Computed values

| Crystal | Symmetry | System | Functional | Remark | Result | observed |
|---|---|---|---|---|---|---|
| trigonal ordered Ga0.5Al0.5F3 | P312 | temperature: 300 | Boltzmann equation in the hybrid HSE06 | - | Tr(κ_ph)/3 at 300 K at the HSE06 level 14.3 W/(m·K); smallest principal value of the HSE06 BTE lattice thermal conductivity tensor at 300 K 12.16 W/(m·K); ratio of κ_L along the most conductive direction to that along the least conductive at 300 K (Boltzmann transport, HSE06) 1.52; avg. phonon linewidth/frequency (300 K, BTE, HSE06) 1.28 %; coherence (tunnelling) conductivity normalised to total κ_L at 300 K (HSE06 + BTE) 2.10 % | - |
| monoclinic LaNdO4 | Cm | temperature: 300 | Boltzmann equation in the hybrid HSE06 | - | Tr(κ_ph)/3 at 300 K at the HSE06 level 8.4 W/(m·K); smallest principal value of the HSE06 BTE lattice thermal conductivity tensor at 300 K 6.48 W/(m·K); ratio of κ_L along the most conductive direction to that along the least conductive at 300 K (Boltzmann transport, HSE06) 1.46; avg. phonon linewidth/frequency (300 K, BTE, HSE06) 1.97 %; coherence (tunnelling) conductivity normalised to total κ_L at 300 K (HSE06 + BTE) 2.05 % | - |
| orthorhombic SnAu2BaTe4 | C2221 | temperature: 300 | Boltzmann equation in the hybrid HSE06 | - | Tr(κ_ph)/3 at 300 K at the HSE06 level 0.38 W/(m·K); smallest principal value of the HSE06 BTE lattice thermal conductivity tensor at 300 K 0.28 W/(m·K); ratio of κ_L along the most conductive direction to that along the least conductive at 300 K (Boltzmann transport, HSE06) 2.04; avg. phonon linewidth/frequency (300 K, BTE, HSE06) 4.09 %; coherence (tunnelling) conductivity normalised to total κ_L at 300 K (HSE06 + BTE) 21.23 % | - |
| monoclinic Ta7Cu3O19 | C2 | temperature: 300 | Boltzmann equation in the hybrid HSE06 | - | Tr(κ_ph)/3 at 300 K at the HSE06 level 2.84 W/(m·K); smallest principal value of the HSE06 BTE lattice thermal conductivity tensor at 300 K 2.59 W/(m·K); ratio of κ_L along the most conductive direction to that along the least conductive at 300 K (Boltzmann transport, HSE06) 1.26; average frequency-normalised phonon broadening at 300 K at the HSE06 level 2.9 %; coherence (tunnelling) conductivity normalised to total κ_L at 300 K (HSE06 + BTE) 29.60 % | - |
| monoclinic SnAl2Ga2O8 | C2/m | temperature: 300 | Boltzmann equation in the hybrid HSE06 | - | Tr(κ_ph)/3 at 300 K at the HSE06 level 18.2 W/(m·K); smallest principal value of the HSE06 BTE lattice thermal conductivity tensor at 300 K 11.52 W/(m·K); ratio of κ_L along the most conductive direction to that along the least conductive at 300 K (Boltzmann transport, HSE06) 2.36; avg. phonon linewidth/frequency (300 K, BTE, HSE06) 1.12 %; coherence (tunnelling) conductivity normalised to total κ_L at 300 K (HSE06 + BTE) 1.76 % | - |
| cubic ZnLiP | F-43m | temperature: 300 | Boltzmann equation in the hybrid HSE06 | - | Tr(κ_ph)/3 at 300 K at the HSE06 level 9.2 W/(m·K); smallest principal value of the HSE06 BTE lattice thermal conductivity tensor at 300 K 9.18 W/(m·K); ratio of κ_L along the most conductive direction to that along the least conductive at 300 K (Boltzmann transport, HSE06) 1.00; avg. phonon linewidth/frequency (300 K, BTE, HSE06) 2.70 %; coherence (tunnelling) conductivity normalised to total κ_L at 300 K (HSE06 + BTE) 1.00 % | - |
| monoclinic VTl2O3 | P21/m | temperature: 300 | Boltzmann equation in the hybrid HSE06 | without scattering by spins, k-mesh untested | Tr(κ_ph)/3 at 300 K at the HSE06 level 0.83 W/(m·K); smallest principal value of the HSE06 BTE lattice thermal conductivity tensor at 300 K 0.59 W/(m·K); ratio of κ_L along the most conductive direction to that along the least conductive at 300 K (Boltzmann transport, HSE06) 1.97 | - |
| ZnMn2TaON3 | Cm | temperature: 300 | Boltzmann equation in the hybrid HSE06 | without scattering by spins | Tr(κ_ph)/3 at 300 K at the HSE06 level 12.4 W/(m·K); smallest principal value of the HSE06 BTE lattice thermal conductivity tensor at 300 K 10.15 W/(m·K); ratio of κ_L along the most conductive direction to that along the least conductive at 300 K (Boltzmann transport, HSE06) 1.51 | - |
| tetragonal Zn3Cu2O5 | I-4m2 | temperature: 300 | Boltzmann equation in the hybrid HSE06 | without scattering by spins | Tr(κ_ph)/3 at 300 K at the HSE06 level 26.6 W/(m·K); smallest principal value of the HSE06 BTE lattice thermal conductivity tensor at 300 K 12.70 W/(m·K); ratio of κ_L along the most conductive direction to that along the least conductive at 300 K (Boltzmann transport, HSE06) 2.64 | - |
| orthorhombic Ga8Ir4Si | Cmce | temperature: 300 | Boltzmann equation in the hybrid HSE06 | - | Tr(κ_ph)/3 at 300 K at the HSE06 level 4.5 W/(m·K); smallest principal value of the HSE06 BTE lattice thermal conductivity tensor at 300 K 4.33 W/(m·K); ratio of κ_L along the most conductive direction to that along the least conductive at 300 K (Boltzmann transport, HSE06) 1.06; avg. phonon linewidth/frequency (300 K, BTE, HSE06) 1.43 %; coherence (tunnelling) conductivity normalised to total κ_L at 300 K (HSE06 + BTE) 8.65 % | - |
| monoclinic VPbTl2O4 | P21/m | temperature: 300 | Boltzmann equation in the hybrid HSE06 | without scattering by spins | Tr(κ_ph)/3 at 300 K at the HSE06 level 0.88 W/(m·K); smallest principal value of the HSE06 BTE lattice thermal conductivity tensor at 300 K 0.45 W/(m·K); ratio of κ_L along the most conductive direction to that along the least conductive at 300 K (Boltzmann transport, HSE06) 2.84 | - |
| spinel Sc2ZnS4 | - | temperature: 300 | Boltzmann equation in the hybrid HSE06 | - | Tr(κ_ph)/3 at 300 K at the HSE06 level 9 W/(m·K); smallest principal value of the HSE06 BTE lattice thermal conductivity tensor at 300 K 9.04 W/(m·K); ratio of κ_L along the most conductive direction to that along the least conductive at 300 K (Boltzmann transport, HSE06) 1.00; avg. phonon linewidth/frequency (300 K, BTE, HSE06) 1.52 %; coherence (tunnelling) conductivity normalised to total κ_L at 300 K (HSE06 + BTE) 3.73 % | - |
| cubic SrSiO3 | Pm-3m | temperature: 300 | Boltzmann equation in the hybrid HSE06 | - | Tr(κ_ph)/3 at 300 K at the HSE06 level 17.3 W/(m·K); smallest principal value of the HSE06 BTE lattice thermal conductivity tensor at 300 K 17.32 W/(m·K); ratio of κ_L along the most conductive direction to that along the least conductive at 300 K (Boltzmann transport, HSE06) 1.00; avg. phonon linewidth/frequency (300 K, BTE, HSE06) 1.91 %; coherence (tunnelling) conductivity normalised to total κ_L at 300 K (HSE06 + BTE) 3.01 % | - |
| rhombohedral UHg3O6 | R-3 | temperature: 300 | Boltzmann equation in the hybrid HSE06 | - | Tr(κ_ph)/3 at 300 K at the HSE06 level 1.28 W/(m·K); smallest principal value of the HSE06 BTE lattice thermal conductivity tensor at 300 K 0.95 W/(m·K); ratio of κ_L along the most conductive direction to that along the least conductive at 300 K (Boltzmann transport, HSE06) 1.51; avg. phonon linewidth/frequency (300 K, BTE, HSE06) 3.25 %; coherence (tunnelling) conductivity normalised to total κ_L at 300 K (HSE06 + BTE) 22.56 % | - |
| monoclinic V2AgKTe2O12 | Cc | temperature: 300 | Boltzmann equation in the hybrid HSE06 | - | Tr(κ_ph)/3 at 300 K at the HSE06 level 1.2 W/(m·K); smallest principal value of the HSE06 BTE lattice thermal conductivity tensor at 300 K 1.03 W/(m·K); ratio of κ_L along the most conductive direction to that along the least conductive at 300 K (Boltzmann transport, HSE06) 1.26; average frequency-normalised phonon broadening at 300 K at the HSE06 level 3.9 %; coherence (tunnelling) conductivity normalised to total κ_L at 300 K (HSE06 + BTE) 58.50 % | - |
| orthorhombic B2O3 | Pbcn | temperature: 300 | Boltzmann equation in the hybrid HSE06 | - | Tr(κ_ph)/3 at 300 K at the HSE06 level 90.7 W/(m·K); smallest principal value of the HSE06 BTE lattice thermal conductivity tensor at 300 K 87.14 W/(m·K); ratio of κ_L along the most conductive direction to that along the least conductive at 300 K (Boltzmann transport, HSE06) 1.09; avg. phonon linewidth/frequency (300 K, BTE, HSE06) 0.36 %; coherence (tunnelling) conductivity normalised to total κ_L at 300 K (HSE06 + BTE) 0.57 % | B2O3 (amorphous): thermal conductivity = 0.58 W/(m K) (300 K) |